Crystal, Space group, System, Theory, Remark, Result
Si on C's site near the interface of SiO2 on the polar faces of 4H-SiC (model 3), -, "5.8 Å into the 4H-SiC from interface 2, the C face, (000-1), of 4H-SiC against SiO2, at a site bonded to 4 Si", hybrid DFT (HSE06), one site in one model, "total spin magnetisation in charge state +2 0.00 Bohr magnetons; d_min of the Si atom (bond to Si, q = +2) 2.162 angstrom; IAO partial charge on Si (charge state +2) 0.01 e"
GaN, F-43m, "tensile axis ∥ [100], all other σ_ij = 0", DFT (r2SCAN), past the first instability in r2SCAN, ΔV/V_0 at 35% tensile strain 20.8 %; ΔV/V_0 at 37.5% tensile strain 23.2 %; ΔV/V_0 at 40% tensile strain 25.7 %; ΔV/V_0 at 42.5% tensile strain 27.9 %; ΔV/V_0 at 45% tensile strain 30.2 %; ΔV/V_0 at 47.5% tensile strain 32.0 %
MgZnO2, Pmc21, "Si on O's site, an ordered alloy, on the 2a site with 2 Mg + 2 Zn neighbours at a mean 1.98 Å", DD-RSH-CAM, this charge state isn't settled, distance between Si and its nearest neighbor O in the +6 charge state 1.63 angstrom; displacement of Si from the lattice site in charge state +6 1.82 angstrom; distance between Si and its nearest neighbor O in the +5 charge state 1.63 angstrom; displacement of Si from the lattice site in charge state +5 1.82 angstrom; distance between Si and its nearest neighbor O in the +4 charge state 1.66 angstrom; displacement of Si from the lattice site in charge state +4 1.94 angstrom
ferroelectric TaLiO3, R3c, Pd_i defect, r2SCAN with HSE06 band edges, a lower state may be missing; a charge may not be stable; the guest may have taken a host atom's site, "zero-phonon line (ZPL) for electron capture at q = +3 3.00 eV; reorganization energy for electron capture by the q = +3 defect 1.28 eV; average phonon energy for electron capture in charge state +3 65 meV; Huang–Rhys factor S (lower bound, electron capture, q = +3) 19.6; classical barrier for electron capture by multiphonon emission at a center of charge +3 0.58 eV; photoluminescence linewidth at room temperature for recombination of a conduction-band electron with the defect in charge state +3 0.74 eV"
monoclinic HfO2, P21/c, "S on O's site next to Sc on Hf's site, charge +3, at a 3-fold site of O, C1 symmetry, atom: the defect's S, with 2 O, 1 Sc and 4 Hf as neighbours", DFT (r2SCAN), -, highest single-atom vibrational wavenumber with all other atoms frozen 487 cm-1; middle principal Einstein frequency of the atom with the rest of the lattice held fixed 455 cm-1; lowest principal Einstein frequency of the atom with the rest of the lattice held fixed 368 cm-1
"one NO molecule on H-terminated porous monolayer h-BN (free-standing, ten-atom two-fused-ring pore, 8 rim atoms with one H each)", -, "TS geometry for translocation, relaxed defect not the same on both sides, one termed the upper side", r2SCAN+rVV10, within the noise, 4th highest harmonic frequency from the guest-only partial Hessian 90 cm-1; 5th highest harmonic frequency from the guest-only partial Hessian 50 cm-1; wavenumber of the imaginary mode along the path with the sheet atoms held in place 72 cm-1
formation of cyclo[C(CH)CHCHCHCH]* and H* from cyclo[C(CH2)CHCHCHCH]* on the Rh(100) facet, -, -, optB88-vdW//rev-vdW-DF2, not checked against measurements, "energy change of the surface reaction, each species adsorbed on its own 0.39 eV"
F-terminated diamond(100)-(2×1) with one F per dimer atom, -, "etch step H(g) → H (on its neighbour C), with the surface's C-C parted (the first reaction of H• near the C-C back bond of (*C)2(*CF)CF), simulation cell with a 1.01 nm² cross-section parallel to the surface", r2SCAN+rVV10, -, new C–H bond length in the product 1.09 angstrom
diffusion of the interstitial O along the coincidence interface of IrAl(110) with Ta-terminated WC-type TaN(0001), -, "lattices matched 9:16 by surface cells, in-plane rotation 5.9°, TaN lattice strained to fit by -0.4% and -4.2%", RPBE, the same calculation in r2SCAN missed its lab check; an idealized interface, segregation energy relative to the same defect in bulk IrAl (negative = favourable) -3.15 eV
β-Si3N4(0001) with 6.0 NH2/nm² and 6.0 NH/nm², -, "band of the symmetric Si-N stretch of NH bonded to two Si (mixed with the motion of the slab's own bonds; bend of SiH bonded to two Cl and N; one mode per cell) at the reacting site after the step N-H* + SiHCl3 → N-SiHCl2* + HCl, cell covering 1.5 square nanometres", r2SCAN+rVV10, "not checked against measurements; the product may have lower forms; less sure, as it couples to atoms that were held", IR intensity per cell from the dynamic dipole normal to the surface 0.2 km/mol
gaseous BMe2(Me-amd), -, "name: (N,N'-dimethylacetamidinato)dimethylborane", ωB97M-V//ωB97X-D3(BJ), not checked against measurements; the ion is at best metastable; a dipole-bound anion wouldn't show in this basis, AEA -0.72 eV
Ni2Si, Pnma, "B bound to the Ni vacancy, lowest in energy of the symmetry-distinct Ni sites", r2SCAN+rVV10 on rescaled r2SCAN geometries, not checked against measurements; includes the vacancy's move to another kind of site, base-10 logarithm of the number of vacancies per host atom needed to bind half of the boron atoms at 100 °C -12.0; base-10 logarithm of the number of vacancies per host atom needed to bind half of the boron atoms at 400 °C -6.9; base-10 logarithm of the number of vacancies per host atom needed to bind half of the boron atoms at 800 °C -4.5
"Mg,W-codoped polar orthorhombic ZrO2 (Pca2₁) with 3.12% Mg and 3.12% W on the cation sites", -, "zero stress, single Zr30MgWO64 SQS, homogeneous polarization switching via Pbcm, O ions crossing the cation planes", HSE06 on r2SCAN+rVV10 geometries, not checked against measurements, barrier height for polarization switching 161.3 meV per formula unit
isolated Ag adatom on Cl-covered Si(111) (Cl bound 1:1 to the top-layer Si atoms), -, -, r2SCAN+rVV10, this method missed its lab check on metal adatoms, "adatom adsorption energy, E_ads = E(slab+atom) − E(slab) − E(atom) -1.087 eV"
pre-reaction complex of the gas-phase ligand exchange InH2(CH3) + AlH3 → InH3 + AlH2(CH3), -, singlet state, PW6B95-D3(BJ)//ωB97X-D3(BJ), not checked against measurements, enthalpy relative to the separated reactants at 298 K -123.5 kJ mol⁻¹
monoclinic ZrO2, -, "Hf_Zr–F_O center, charge 0, spin 1/2, on the O site with 3 Zr at a mean 2.09 Å, about C1 symmetry, nucleus: F with 1 Hf at 2.12 Å and 2 Zr at 2.23 to 2.29 Å, part of the defect, 2.23 Å from the atom with the most spin", hybrid DFT (HSE06), in a test radical the isotropic part was over 25% off the all-electron value, isotropic ¹⁹F hyperfine coupling constant 19.8 MHz; anisotropic hf coupling A_aniso of ¹⁹F (A∥ = A_iso + 2A_aniso) 23.3 MHz